Calculated properties

Q: What does r²SCAN on HSE06 geometries give for a pair made of a substitutional O dopant and a substitutional Be dopant in diamond (C) (charge -1, spin 1/2, about Cs symmetry, nucleus: C with 4 C at 1.48 to 1.55 Å, 1.48 Å from the atom with the most spin, mean of 2 alike) (remark: in a test radical the isotropic part was over 25% off the all-electron value)?
A: The isotropic ¹³C hyperfine coupling a is -29.2 MHz and the axial ¹³C hyperfine coupling b (A∥ = a + 2b) is 1.01 MHz.

Task: estimate the HSE06 hybrid DFT result for vanadium (V, which isn't a vacancy) on Si's site in 3C-SiC (F-43m) (3C polytype, charge 0, spin 1/2, about D2d symmetry, nucleus: C with 4 Si at 1.88 to 1.89 Å, 4.75 Å from the atom with the most spin, mean of 4 alike).
Answer: isotropic ¹³C hyperfine coupling a -0.91 MHz, axial ¹³C hyperfine coupling b (A∥ = a + 2b) -0.09 MHz, net spin on the atom (in its Voronoi cell) -0.003 electrons and net p spin on the atom (in its PAW sphere) -0.002 electrons